Calculated properties

DFT (PBE) run on Au₆In₄SnBi [C2/m, no. 12], (010) biaxial strain, ε = -1.2% finished: atomic volume = 23.2 Å³ per atom
PET-OMat-S (machine-learned potential) run on PbSiC2 [P3m1], -1.5% biaxial strain in the (10-10) plane (remark: without LO-TO splitting) finished: highest-frequency Γ mode without LO–TO splitting = 800 1/cm
DFT (PBE) run on Pb₂SnTe₄ [Ama2, no. 40] finished: atomic volume = 37.3 Å³ per atom
MACE-MPA-0 (machine-learned potential) run on L12 Fe₃Ga, (001) biaxial strain, ε = -0.75% finished: strain energy = 0.352 meV/atom, average in-plane stress (tensile positive) = -0.636 GPa
DFT (PBE) run on Sr₃Ti₂ZrO₉ [P4/mmm, no. 123] finished: atomic volume = 13.0 Å³ per atom
MACE-MPA-0 (machine-learned potential) run on Au₃Ni₃Sn₂ [P6̄m2, no. 187] finished: ΔHf = 0.01 eV per atom
HSE03 run on YScInN₃ [P3m1, no. 156] finished: calculated band gap = 2.04 eV
PET-MAD-S 1.6 (machine-learned potential) run on Mg3S2Se [I-4m2] finished: atomic volume = 23.9 Å³ per atom
DFT (PBE) run on LaScCu2O4 [C2/m] finished: mean Sc-site bond distance (CN = 6) = 2.185 Å
SevenNet-l3i5 (machine-learned potential) run on Pb2Ga2Te5 [Cm] finished: ΔHf = -0.25 eV per atom
DFT (PBE) run on Nb₂CN [Pmm2, no. 25], (100) plane strained biaxially by +2%, remaining dimensions unchanged finished: softest optical mode frequency at q = 0 (negative if unstable) = 169.0 1/cm
PET-OMAD-S+D3(BJ) (machine-learned potential) run on 1T-HfSe2 [P-3m1], +1.6% biaxial strain in the (0001) plane, other dimensions held finished: softest optical mode frequency at q = 0 (negative if unstable) = 101.1 1/cm
DFT (PBEsol) run on Sr₂HfTiO₆ [P4/mmm, no. 123], (100) biaxial strain, ε = -1% finished: lattice parameter c = 3.978 Å, volumetric mass density = 6.550 g/cm^3, avg. NN distance rNN = 2.124 Å, distance from hafnium to the closest atom in its first coordination shell = 1.989 Å, distance from Hf to its farthest first-shell neighbor = 2.044 Å, lattice strain Δd/d0 of the (100) planes = 0.682 %
PBE+D3(BJ) run on ZrTiSe₄ [P3̄m1, no. 164], cell parameters taken from ZrTiS₄ finished: avg. NN distance rNN = 2.577 Å, mean Se-site bond distance (CN = 3) = 2.577 Å
DFT (PBEsol) run on SnSi₂CGe₂ [I4̄m2, no. 119], (001) biaxial strain, ε = +0.8% finished: average in-plane stress (tensile positive) = 0.602 GPa
DFT (r2SCAN) run on MgCdO₂ [R3̄m, no. 166], cell parameters taken from MgZnO₂ finished: avg. NN distance rNN = 2.071 Å, mean Cd-site bond distance (CN = 6) = 2.230 Å